Crystal  System  Theory  Ground-state partial charge on Ru from Bader analysis [e]  Q_Bader of Ru (final state, incl. core-hole charge) [e]
clean Ru(0001) surface  surface Ru atom (bonded to 9 Ru, and to Cl of the adsorbate; level with the adsorbate-free surface's top heavy atom; one of 3 alike) beside adsorbed atomic Cl, areal coverage of 0.99 per square nanometer  r²SCAN on r²SCAN+rVV10 geometries  0.07  -0.20